DFT results

formula  space group  functional  remark  hole mass (harmonic mean over directions) [m_e]
tetragonal LiSbO2  P4/nmm, tetragonal  HSE06  -  0.475
triclinic AlGaBi2V4O16  P1, triclinic  WC  doubtful  1.386
rhombohedral Ba3WO6  R-3, rhombohedral  r²SCAN+rVV10  doubtful  3.975
monoclinic ZrSn2S2Se4  C2/m, monoclinic  mTASK  doubtful  0.446